Calculated properties

Formula, Space group, Case, Functional, Remark, Result
HfTi7C4N4, R3m, "Fe substituting for Ti (site 4 of 7), 14.3% Fe", PBEsol+DMFT, -, largest screened d-shell local moment in the paramagnetic phase 0.735 μB; instantaneous d-shell moment (maximum over sites) 1.764 μB
L12 Ni₃Al, -, "arsenic incorporated on the aluminum sublattice (AsAl), 1 in every 8 substituted", PBEsol+DMFT, -, largest screened d-shell local moment in the paramagnetic phase 0.145 μB; instantaneous d-shell moment (maximum over sites) 1.000 μB
PdPtNi₄B₂, No. 6, -, PBEsol+DMFT, -, largest screened d-shell local moment in the paramagnetic phase 0.093 μB; instantaneous d-shell moment (maximum over sites) 1.033 μB; quasi-particle mass in units of the bare band mass 1.348
VIr₆Rh, No. 123, "manganese incorporated on the iridium sublattice (Mn_Ir) (next to 8 Ir and 4 Rh), 1 in every 24 substituted", PBEsol+DMFT, -, largest screened d-shell local moment in the paramagnetic phase 3.149 μB; instantaneous d-shell moment (maximum over sites) 3.430 μB
CaNi2RuO6, R3, "neutral Ni vacancy (site 2 of 2), 40-atom cell", PBEsol+DMFT, -, largest screened d-shell local moment in the paramagnetic phase 2.238 μB; instantaneous d-shell moment (maximum over sites) 2.605 μB
D019 MoCo₃, -, "nickel incorporated on the molybdenum sublattice (NiMo), 1 in every 6 substituted", PBEsol+DMFT, -, largest screened d-shell local moment in the paramagnetic phase 0.388 μB; instantaneous d-shell moment (maximum over sites) 1.774 μB
B19 VPt, No. 51, -, PBEsol+DMFT, -, largest screened d-shell local moment in the paramagnetic phase 0.480 μB; instantaneous d-shell moment (maximum over sites) 1.968 μB; quasi-particle mass in units of the bare band mass 1.473
Sc₃CoAu₂, No. 123, -, PBEsol+DMFT, -, largest screened d-shell local moment in the paramagnetic phase 0.379 μB; instantaneous d-shell moment (maximum over sites) 1.471 μB
hexagonal CrSi₂, -, "lithium incorporated on the silicon sublattice (LiSi), 1 in every 18 substituted", PBEsol+DMFT, -, largest screened d-shell local moment in the paramagnetic phase 0.341 μB; instantaneous d-shell moment (maximum over sites) 1.877 μB
Ba3Fe2ZnO9, P-3m1, -, PBEsol+DMFT, -, largest screened d-shell local moment in the paramagnetic phase 2.990 μB; instantaneous d-shell moment (maximum over sites) 3.249 μB
ThCr2Si2-type SrRh₂As₂, -, "(100) surface, t_film = 4.0 Å", PBEsol+DMFT, -, largest screened d-shell local moment in the paramagnetic phase 0.088 μB; instantaneous d-shell moment (maximum over sites) 1.162 μB; quasi-particle mass in units of the bare band mass 1.062
La₂Pd₂O₅, No. 84, "indium incorporated on the palladium sublattice (InPd), 1 in every 8 substituted", PBEsol+DMFT, -, largest screened d-shell local moment in the paramagnetic phase 0.703 μB; instantaneous d-shell moment (maximum over sites) 1.023 μB
T′-phase La₂CuO₄, -, -, PBEsol+DMFT, -, largest screened d-shell local moment in the paramagnetic phase 0.151 μB; instantaneous d-shell moment (maximum over sites) 0.727 μB
ZrNb₄Mn₅, No. 123, -, PBEsol+DMFT, -, largest screened d-shell local moment in the paramagnetic phase 0.202 μB; instantaneous d-shell moment (maximum over sites) 1.851 μB; quasi-particle mass in units of the bare band mass 1.288
Ag₂MnSnS₄, No. 82, "aluminum incorporated on the tin sublattice (AlSn), 1 in every 4 substituted", PBEsol+DMFT, -, largest screened d-shell local moment in the paramagnetic phase 4.686 μB; instantaneous d-shell moment (maximum over sites) 4.723 μB
NaTiIrSn, No. 216, -, PBEsol+DMFT, -, largest screened d-shell local moment in the paramagnetic phase 0.000 μB; instantaneous d-shell moment (maximum over sites) 1.622 μB
CoPt₂Pd₂, No. 139, "(110) surface, t_film = 7.6 Å", PBEsol+DMFT, -, largest screened d-shell local moment in the paramagnetic phase 1.833 μB; instantaneous d-shell moment (maximum over sites) 2.019 μB
ScMoO₂, No. 166, -, PBEsol+DMFT, -, largest screened d-shell local moment in the paramagnetic phase 0.496 μB; instantaneous d-shell moment (maximum over sites) 1.999 μB; quasi-particle mass in units of the bare band mass 1.450
Sr₂FeAsO₆, No. 87, "cobalt incorporated on the iron sublattice (CoFe), 1 in every 4 substituted", PBEsol+DMFT, not the ground state, largest screened d-shell local moment in the paramagnetic phase 4.641 μB; instantaneous d-shell moment (maximum over sites) 4.676 μB
Hf₃Ru₄Fe, No. 123, -, PBEsol+DMFT, -, largest screened d-shell local moment in the paramagnetic phase 2.993 μB; instantaneous d-shell moment (maximum over sites) 3.139 μB
Sr₂FeNbO₆, No. 14, "(010) surface, t_film = 11.1 Å", PBEsol+DMFT, not the ground state, largest screened d-shell local moment in the paramagnetic phase 4.680 μB; instantaneous d-shell moment (maximum over sites) 4.710 μB
RuFeIr3, C2/m, "(100) surface, 9.7 Å film", PBEsol+DMFT, -, largest screened d-shell local moment in the paramagnetic phase 2.019 μB; instantaneous d-shell moment (maximum over sites) 2.534 μB
ZrMnFeP₂, No. 119, "scandium incorporated on the zirconium sublattice (ScZr), 1 in every 5 substituted", PBEsol+DMFT, -, largest screened d-shell local moment in the paramagnetic phase 0.214 μB; instantaneous d-shell moment (maximum over sites) 1.815 μB
Ti₆ZnAl, No. 200, -, PBEsol+DMFT, -, largest screened d-shell local moment in the paramagnetic phase 0.216 μB; instantaneous d-shell moment (maximum over sites) 1.688 μB; quasi-particle mass in units of the bare band mass 1.242
ZrTiV2N4, R3m, -, PBEsol+DMFT, -, largest screened d-shell local moment in the paramagnetic phase 0.753 μB; instantaneous d-shell moment (maximum over sites) 1.925 μB
AuNiBi, F-43m, -, PBEsol+DMFT, -, largest screened d-shell local moment in the paramagnetic phase 0.090 μB; instantaneous d-shell moment (maximum over sites) 0.955 μB
B2 MnPd, Pm-3m, "Si substituting for Pd, 1 in 16", PBEsol+DMFT, -, largest screened d-shell local moment in the paramagnetic phase 3.970 μB; instantaneous d-shell moment (maximum over sites) 4.048 μB
TiFe₂Al₅, No. 139, "(100) surface, t_film = 5.9 Å", PBEsol+DMFT, -, largest screened d-shell local moment in the paramagnetic phase 1.941 μB; instantaneous d-shell moment (maximum over sites) 2.373 μB
NiSnSb, No. 166, "(0001) surface, t_film = 7.0 Å", PBEsol+DMFT, -, largest screened d-shell local moment in the paramagnetic phase 0.077 μB; instantaneous d-shell moment (maximum over sites) 0.967 μB; quasi-particle mass in units of the bare band mass 1.182
Mo₅B₂P, No. 140, -, PBEsol+DMFT, -, largest screened d-shell local moment in the paramagnetic phase 0.142 μB; instantaneous d-shell moment (maximum over sites) 1.740 μB; quasi-particle mass in units of the bare band mass 1.109
Sc₃Ir₂Co, No. 65, "(010) surface, t_film = 13.4 Å", PBEsol+DMFT, -, largest screened d-shell local moment in the paramagnetic phase 0.779 μB; instantaneous d-shell moment (maximum over sites) 1.546 μB; quasi-particle mass in units of the bare band mass 1.564
MgNi₂Si₂, -, "slab cut parallel to the (100) plane, approximately 11 Å thick, indexed in the ordered unit cell, with In on the outermost Mg sites", PBEsol+DMFT, -, largest screened d-shell local moment in the paramagnetic phase 0.051 μB; instantaneous d-shell moment (maximum over sites) 0.965 μB; quasi-particle mass in units of the bare band mass 1.127